{"compound": "TaWMo2P4", "space_group": "P3m1", "system": "(11-20) surface, 6.4 Å film", "method": "r2SCAN", "work function [eV]": 4.47}
{"compound": "orthorhombic Hf2MoPtSi2", "space_group": "Pmc21", "system": "(010) facet, 15.4 Å film", "method": "rev-vdW-DF2", "work function [eV]": 4.43}